Calculated properties

formula; system; theory; remark; LTC at 300 K with a 20 nm boundary MFP [W/(m·K)]; LTC at 300 K with a 100 nm boundary MFP [W/(m·K)]; LTC at 300 K with a 1000 nm boundary MFP [W/(m·K)]
4H-SiC; chlorine at the carbon position, 4H, on C(h), q = 0, 2S = 1, n_def = 1 × 10^20 cm^-3, directional average; PBEsol (partly with r²SCAN force constants) + T-matrix and Boltzmann transport; "the same calculation in r2SCAN missed its lab check; leaves out scattering by the defect's spin or reorientation; from a small supercell, whose images affect the defect strongly"; 22.9; 45.8; 85.8